{"compound": "tetragonal zircon BiVO4", "space_group": "I41/amd", "system": "+2.4% biaxial strain in the (001) plane", "method": "PET-OMat-S (machine-learned potential)", "energy relative to the unstrained cell [meV/atom]": 8.471, "mean in-plane stress, positive in tension [GPa]": 3.538}
{"compound": "SrMoTeO6", "space_group": "P312", "system": "on the lattice of SrMnTeO6", "method": "SevenNet-0 (machine-learned potential)", "elastic constant C11 [GPa]": 168.2, "elastic constant C12 [GPa]": 141.9, "elastic constant C13 [GPa]": 82.14, "elastic constant C33 [GPa]": 117.0, "elastic constant C44 [GPa]": 29.23}
{"compound": "SiSe", "space_group": "Fm-3m, #225", "method": "rev-vdW-DF2", "shear modulus (Hill average) [GPa]": 47.47, "Young's modulus (Hill average) [GPa]": 113.6, "energy relative to the Cmc21 structure [meV/atom]": 292.0, "Poisson's ratio (Hill average)": 0.197, "longitudinal speed of sound in a polycrystal [km/s]": 5.376, "transverse speed of sound in a polycrystal [km/s]": 3.303}
{"compound": "HfPd6Ag", "space_group": "Amm2, #38", "method": "r2SCAN meta-GGA", "density [g/cm³]": 12.24, "mean distance to the nearest neighbour [Å]": 2.770, "lattice constant a [Å]": 7.917, "lattice constant b [Å]": 5.629, "lattice constant c [Å]": 16.90}
{"compound": "NbHfPt2Se8", "space_group": "C2/m, #12", "method": "rVV10", "density of states within about 0.4 eV of the Fermi level [states/eV per atom]": 0.338, "shear modulus (Hill average) [GPa]": 25.14, "Young's modulus (Hill average) [GPa]": 62.82, "Poisson's ratio (Hill average)": 0.249}
{"compound": "MnP2Se2", "space_group": "P-3m1, #164", "method": "rev-vdW-DF2", "density [g/cm³]": 4.644, "mean distance to the nearest neighbour [Å]": 2.297, "lattice constant a [Å]": 3.102, "lattice constant c [Å]": 11.79, "mean distance from the P site to its first shell of neighbours [Å]": 2.132}
{"compound": "Co6InSb", "space_group": "P4/mmm, #123", "method": "HSE12s", "calculated band gap [eV]": 0.00}
{"compound": "SrSiO3", "space_group": "Pm-3m", "method": "HSE06 hybrid DFT", "energy of formation [eV per atom]": -2.86, "expt.": "SrSiO3 (C2/c): formation enthalpy = -1633.9 kJ/mol (298 K)"}